Calculated properties

formula; case; functional; spin population on Mo
aqueous [MoOF(OH)2(H2O)2]; distorted octahedral, doublet; ωB97M-V/SMD//B3LYP-D4 with no outer waters; 0.97